Computed values

DFT (LDA) run on Sn2Ti6O (P-3m1), neutral titanium monovacancy, vs. pure elements, 27 atoms/cell (remark: doubtful: it includes the strain energy of another functional's geometry) finished: E_f = 1.88 eV
MS-B86bl run on Au7Zn (Fm-3m), Al substituting for Zn, 1 in 4 finished: DOS within ~0.4 eV of EF = 0.313 states/eV per atom
DSH run on ThLi2Rb2O4 (C2/m), substitutional tantalum impurity at the thorium site, Ta doping level: 25% (remark: doubtful) finished: calculated maximum bandgap in the neighbourhood of the Fermi energy = 4.826 eV, calculated energy gap between occupied and unoccupied states = 1.533 eV, net spin magnetisation per cell = 1 Bohr magnetons
DFT-PBEsol run on Pt3Cs2Se4 (Fmmm), substitutional bromine impurity at the selenium site, substitution level 1/16 finished: net spin magnetisation per cell = 1 Bohr magnetons, largest single-site spin moment (m_max) = 0.167 Bohr magnetons
DFT-PBEsol run on HgAg2Br4 (I-42m), (101)-oriented surface, 5.4 Å thick finished: calculated min. direct gap = 1.872 eV
HISS run on Zn3HgCdTe5 (R3m) finished: electron effective mass = 0.10 m_0
DFT-r2SCAN run on ZnPdCoSc (F-43m), neutral scandium-on-zinc antisite defect, vs. pure elements, 32 atoms/cell finished: E_f = 0.01 eV
SOGGA run on Pb4GeSe5 (I4), (100)-oriented surface, 9.5 Å thick finished: electron affinity = 3.55 eV
DFT-r2SCAN run on ZnGeO3 (Pnma), substitutional phosphorus impurity at the oxygen site (4-fold site), substitution level 1/24 finished: substitution energy E_sub = 6.75 eV
DFT-HSE06 run on Ba2CN2I2 (C2/m), (010)-oriented surface, 7.1 Å thick finished: ionization energy = 5.57 eV
DFT-HSE06 run on PtSbAs (P2_13) finished: calculated min. direct gap = 0.820 eV, hole conductivity effective mass (directional harmonic mean) = 0.169 m_0
DFT-HSE06 run on YCaNaF6 (P3) finished: lattice parameter a = 5.993 Å, c lattice constant = 3.560 Å